Formula	Space group	System	Method	Remark	Result
surface-hydroxylated m-HfO2(-111) (2.3 OH_t and 2.3 OH_br per nm²)	-	surface Hf atom (bonded to 6 O, and to S of the adsorbate; 1.8 Å below the adsorbate-free surface's top heavy atom) beside intact adsorbed H2S, θ = 0.76 nm⁻²	HSE06 ΔSCF on r²SCAN+rVV10 geometries	its lab check passed, but had no case like this; its calibration, in a metal, may not carry over; less sure for a transition metal in a compound	Hf 4f7/2 binding energy (referenced to the vacuum level of the adsorbate-free surface, calibrated to one measured line) 21.43 eV
bare (110)-oriented molybdenum surface	-	Si atom (in Cl3Si; bonded to 3 Cl, and to 2 Mo of the surface) of the adsorbed product of the step SiCl4 → SiCl3* + Cl*, θ = 0.89 nm⁻²	RPBE ΔSCF on r²SCAN+rVV10 geometries	its lab check passed, but had no case like this; the product may have lower forms	Si 2p3/2 core-level binding energy (CLBE, Fermi-level reference, aligned to one measured peak) 101.12 eV
beta-Si3N4	P63/m	C on Si's site next to a vacancy of N, charge -1, on the N site with 3 Si at 1.73 to 1.74 Å	r2SCAN meta-GGA	the vacancy's electrons may be shared out unevenly	N Bader charge (one atom, 2.0 Å from the defect center) -1.92 e; average net Bader charge of 2 nitrogen atoms at a distance of 2.1 Å from the defect centre -1.92 e; Si Bader charge (one atom, 2.1 Å from the defect center) 2.21 e; Si Bader charge (one atom, 2.2 Å from the defect center) 2.30 e; N Bader charge (one atom, 2.8 Å from the defect center) -2.29 e; average net Bader charge of 2 nitrogen atoms at a distance of 2.9 Å from the defect centre -2.29 e
gaseous Al(EtCp)	-	name: (ethylcyclopentadienyl)aluminium	B2GP-PLYP-D3(BJ)//ωB97X-D3(BJ)	not checked against measurements	first vertical ionization energy 7.70 eV; adiabatic IE 7.37 eV